Computed values

At the r²SCAN+rVV10 level, orthorhombic GdSeI (#59) shows a magnetization M of 0.00 μB/atom.
At the r²SCAN+rVV10 level, tetragonal TiTa₅S (#129) shows a formation enthalpy of -0.45 eV per atom.
According to HSE06 hybrid DFT, cubic Ba₂PbZrO₆ (#225) has a calculated bandgap energy of 3.82 eV.
According to r2SCAN meta-GGA, Y2Si3O3N4 (P-421m) has a volume per atom of 11.8 A^3/atom.
At the VASP (PBEsol with hybrid band edges) level, silicon containing 10^15.1 zinc atoms per cm³, grown in a 10^−2 bar hydrogen atmosphere at 1100 °C and then heat-treated at 675 °C shows a decimal logarithm of the hole number density per cubic centimetre of 15.00 and a supersaturation of the dopant of -0.447 eV.
In experiments on Pd2B (Pnnm), the density is 9.93 g/cm³ (anti-CaCl2 type, calculated from lattice constants, X-ray). At the DFT (PBE) level, Pd2B (Pnnm) shows a volumetric mass density of 9.59 g cm⁻³, an energy above the convex hull of competing phases of -32 meV/atom, a cohesive energy E_c of 4.83 eV per atom and a density of states at the Fermi energy of 0.29 per eV per atom.
At the r2SCAN meta-GGA level, the (201̄) surface plane of monoclinic HfZr₂ (#12) shows a surface energy per unit area of 1.82 J/m^2.
At the r2SCAN meta-GGA level, cubic Ti₂TcCo (#225) shows a formation enthalpy of -0.51 eV per atom.
At the r2SCAN meta-GGA level, tetragonal Pb₂LaF₇ (#87) (spin-unpolarized) shows a volume per atom of 15.6 A^3/atom.
According to r2SCAN meta-GGA, orthorhombic LaPdGe (#62) has a formation enthalpy of -1.02 eV per atom.
At the HSE06+D3 level, tetragonal CuAlTe₂ (#122) shows a volume per atom of 26.3 A^3/atom.
At the RPBE level, Os/Ru(0001) at −1% strain, 50 °C, 5 Pa shows a lowest ΔE for place exchange with the second layer of -0.10 eV, an activation barrier for the O + H reaction of 1.63 eV and an OH + H reaction barrier of 0.71 eV.